interstitial H in amorphous In-Ga oxide (In:Ga = 3:1), 180-atom sample no. 3 by HSE06 + transition-state theory with r2SCAN prefactors (remark: a learned potential made the glass; the activation energy is too high, to judge by measurements) => log10 of the defect's diffusivity in cm²/s (charge +1, at 100 °C) -17.3, log10 of the defect's diffusivity in cm²/s (charge +1, at 200 °C) -13.9, log10 of the defect's diffusivity in cm²/s (charge +1, at 300 °C) -11.7, log10 of the defect's diffusivity in cm²/s (charge +1, at 400 °C) -10.2
vacant O site in amorphous In–Ga oxide (In:Ga = 1:2), simulation cell of 180 atoms, sample ID 8 by HSE06 + transition-state theory with r2SCAN prefactors (remark: a learned potential made the glass; not checked against measurements; corrected for the glass's own relaxation; a lower path may be missing) => log10 of the defect's diffusivity in cm²/s (charge +2, at 100 °C) -28.1, log10 of the defect's diffusivity in cm²/s (charge +2, at 200 °C) -22.2, log10 of the defect's diffusivity in cm²/s (charge +2, at 300 °C) -18.3, log10 of the defect's diffusivity in cm²/s (charge +2, at 400 °C) -15.5
oxygen vacancy (V_O) in a-InGaZnO₄, simulation cell of 168 atoms, sample ID 2 by HSE06 (relaxed in HSE06) + transition-state theory with r2SCAN prefactors (remark: a learned potential made the glass; not checked against measurements) => log10 of the defect's diffusivity in cm²/s (at 100 °C, Fermi level at the conduction band minimum, with trapping at charge 0) -17.9, log10 of the defect's diffusivity in cm²/s (at 200 °C, Fermi level at the conduction band minimum, with trapping at charge 0) -14.5, log10 of the defect's diffusivity in cm²/s (at 300 °C, Fermi level at the conduction band minimum, with trapping at charge 0) -12.3, log10 of the defect's diffusivity in cm²/s (at 400 °C, Fermi level at the conduction band minimum, with trapping at charge 0) -10.7
interstitial H in amorphous In-Ga-Zn oxide (In:Ga:Zn = 1:2:1), 171-atom sample no. 4 by HSE06 (relaxed in HSE06) + transition-state theory with r2SCAN prefactors (remark: a learned potential made the glass; the activation energy is too high, to judge by measurements) => log10 of the defect's diffusivity in cm²/s (charge +1, at 100 °C) -20.3, log10 of the defect's diffusivity in cm²/s (charge +1, at 200 °C) -16.3, log10 of the defect's diffusivity in cm²/s (charge +1, at 300 °C) -13.8, log10 of the defect's diffusivity in cm²/s (charge +1, at 400 °C) -12.0
interstitial H in amorphous In-Ga-Zn oxide (In:Ga:Zn = 5:1:3), 168-atom sample no. 1 by HSE06 + transition-state theory with r2SCAN prefactors (remark: a learned potential made the glass; the activation energy is too high, to judge by measurements) => log10 of the defect's diffusivity in cm²/s (charge +1, at 100 °C) -17.0, log10 of the defect's diffusivity in cm²/s (charge +1, at 200 °C) -13.7, log10 of the defect's diffusivity in cm²/s (charge +1, at 300 °C) -11.6, log10 of the defect's diffusivity in cm²/s (charge +1, at 400 °C) -10.1
V_O in a-In-Ga-Zn-O (In:Ga:Zn = 1:1:4), simulation cell of 156 atoms, sample ID 4 by HSE06 (relaxed in HSE06) + transition-state theory with r2SCAN prefactors (remark: a learned potential made the glass; not checked against measurements; the highest saddle's energy is only estimated) => log10 of the defect's diffusivity in cm²/s (charge +2, at 100 °C) -21.1, log10 of the defect's diffusivity in cm²/s (charge +2, at 200 °C) -16.8, log10 of the defect's diffusivity in cm²/s (charge +2, at 300 °C) -14.0, log10 of the defect's diffusivity in cm²/s (charge +2, at 400 °C) -12.0
interstitial hydrogen in amorphous indium gallium zinc oxide (In:Ga:Zn = 2:1:2), simulation cell of 161 atoms, sample ID 2 by HISS + transition-state theory with r2SCAN prefactors (remark: a learned potential made the glass; the activation energy is too high, to judge by measurements; the highest saddle's energy is only estimated) => log10 of the defect's diffusivity in cm²/s (charge +1, at 100 °C) -23.3, log10 of the defect's diffusivity in cm²/s (charge +1, at 200 °C) -18.6, log10 of the defect's diffusivity in cm²/s (charge +1, at 300 °C) -15.5, log10 of the defect's diffusivity in cm²/s (charge +1, at 400 °C) -13.4
interstitial hydrogen in amorphous indium gallium zinc oxide (In:Ga:Zn = 1:4:1), simulation cell of 174 atoms, sample ID 8 by DD-PBE0 + transition-state theory with r2SCAN prefactors (remark: a learned potential made the glass; the activation energy is too high, to judge by measurements) => log10 of the defect's diffusivity in cm²/s (charge +1, at 100 °C) -20.5, log10 of the defect's diffusivity in cm²/s (charge +1, at 200 °C) -16.3, log10 of the defect's diffusivity in cm²/s (charge +1, at 300 °C) -13.5, log10 of the defect's diffusivity in cm²/s (charge +1, at 400 °C) -11.5
vacant O site in amorphous In–Ga oxide (In:Ga = 2:1), simulation cell of 180 atoms, sample ID 8 by HSE06 (relaxed in HSE06) + transition-state theory with r2SCAN prefactors (remark: a learned potential made the glass; not checked against measurements; the highest saddle's energy is only estimated) => log10 of the defect's diffusivity in cm²/s (charge +2, at 100 °C) -17.9, log10 of the defect's diffusivity in cm²/s (charge +2, at 200 °C) -14.4, log10 of the defect's diffusivity in cm²/s (charge +2, at 300 °C) -12.1, log10 of the defect's diffusivity in cm²/s (charge +2, at 400 °C) -10.6
interstitial hydrogen in amorphous indium gallium zinc oxide (In:Ga:Zn = 10:1:1), simulation cell of 177 atoms, sample ID 5 by r2SCAN + transition-state theory (remark: a learned potential made the glass; the activation energy is too high, to judge by measurements) => log10 of the defect's diffusivity in cm²/s (charge +1, at 100 °C) -17.6, log10 of the defect's diffusivity in cm²/s (charge +1, at 200 °C) -14.2, log10 of the defect's diffusivity in cm²/s (charge +1, at 300 °C) -11.9, log10 of the defect's diffusivity in cm²/s (charge +1, at 400 °C) -10.4
interstitial H in amorphous In-Ga-Zn oxide (In:Ga:Zn = 3:2:1), 174-atom sample no. 8 by HSE06 (relaxed in HSE06) + transition-state theory with r2SCAN prefactors (remark: a learned potential made the glass; the activation energy is too high, to judge by measurements) => log10 of the defect's diffusivity in cm²/s (charge +1, at 100 °C) -15.7, log10 of the defect's diffusivity in cm²/s (charge +1, at 200 °C) -12.8, log10 of the defect's diffusivity in cm²/s (charge +1, at 300 °C) -10.9, log10 of the defect's diffusivity in cm²/s (charge +1, at 400 °C) -9.6
V_O in a-In-Ga-Zn-O (In:Ga:Zn = 5:1:6), simulation cell of 162 atoms, sample ID 3 by r2SCAN + transition-state theory (remark: a learned potential made the glass; not checked against measurements; corrected for the glass's own relaxation) => log10 of the defect's diffusivity in cm²/s (charge +2, at 100 °C) -22.9, log10 of the defect's diffusivity in cm²/s (charge +2, at 200 °C) -18.6, log10 of the defect's diffusivity in cm²/s (charge +2, at 300 °C) -15.8, log10 of the defect's diffusivity in cm²/s (charge +2, at 400 °C) -13.9
V_O in a-In-Ga-Zn-O (In:Ga:Zn = 4:2:3), mean of the samples by r2SCAN + transition-state theory (remark: a learned potential made the glass; not checked against measurements) => log10 of the defect's diffusivity in cm²/s (charge +2, at 100 °C) -18.9, log10 of the defect's diffusivity in cm²/s (charge +2, at 200 °C) -15.2, log10 of the defect's diffusivity in cm²/s (charge +2, at 300 °C) -12.8, log10 of the defect's diffusivity in cm²/s (charge +2, at 400 °C) -11.1
vacant O site in amorphous Ga–Zn oxide (Ga:Zn = 2:1), simulation cell of 168 atoms, sample ID 1 by DD-PBE0 + transition-state theory with r2SCAN prefactors (remark: a learned potential made the glass; not checked against measurements) => log10 of the defect's diffusivity in cm²/s (charge +2, at 100 °C) -29.7, log10 of the defect's diffusivity in cm²/s (charge +2, at 200 °C) -23.7, log10 of the defect's diffusivity in cm²/s (charge +2, at 300 °C) -19.8, log10 of the defect's diffusivity in cm²/s (charge +2, at 400 °C) -17.1
vacant O site in amorphous In–Zn oxide (In:Zn = 2:1), simulation cell of 168 atoms, sample ID 6 by HSE06 (relaxed in HSE06) + transition-state theory with r2SCAN prefactors (remark: a learned potential made the glass; not checked against measurements) => log10 of the defect's diffusivity in cm²/s (charge +2, at 100 °C) -13.7, log10 of the defect's diffusivity in cm²/s (charge +2, at 200 °C) -11.1, log10 of the defect's diffusivity in cm²/s (charge +2, at 300 °C) -9.4, log10 of the defect's diffusivity in cm²/s (charge +2, at 400 °C) -8.3
vacant O site in amorphous In–Zn oxide (In:Zn = 1:5), mean of the samples by r2SCAN + transition-state theory (remark: a learned potential made the glass; not checked against measurements) => log10 of the defect's diffusivity in cm²/s (charge +2, at 100 °C) -17.3, log10 of the defect's diffusivity in cm²/s (charge +2, at 200 °C) -13.9, log10 of the defect's diffusivity in cm²/s (charge +2, at 300 °C) -11.7, log10 of the defect's diffusivity in cm²/s (charge +2, at 400 °C) -10.1